Computed values

Compound; System; Theory; Remark; Electronic adsorption energy ΔE_ads, exothermic negative [eV]
SiH4 adsorbed on an α-cristobalite SiO2(101) slab carrying 4.9 NH2 per nm²; 0.61 intact molecules per nm²; CCSD(T)-corrected RPA+rSE//r2SCAN+rVV10; "not checked against measurements; the surface is metastable, as it has a lower form"; -0.20
Hf(OtBu)4 adsorbed on hydroxylated monoclinic HfO2(-111), with 2.3 terminal OH and 2.3 bridging OH per nm²; 0.57 intact molecules per nm²; r2SCAN+rVV10; not checked against measurements; -3.16